[rev-vdW-DF2] reaction MoCp2* + H* → Mo(Cp)* + CpH* on Mo(111) (remark: this method missed its lab check; the saddle is only one stage's, and another may be higher; DFT didn't follow the whole path): activation energy Ea (reference: reactants adsorbed separately) = 1.36 eV
[optB88-vdW//rev-vdW-DF2] elementary step CHCHC* + O* → CCHC* + OH* on Rh(111) (remark: the same calculation in rev-vdW-DF2 missed its lab check): activation energy Ea (reference: reactants adsorbed separately) = 1.58 eV
[rev-vdW-DF2] the reaction CH3C(C)CHCCH3* + O* → CH3C(C)CHCCH2* + OH* on Ru(0001) (remark: this method missed its lab check): activation energy Ea (reference: reactants adsorbed separately) = 1.40 eV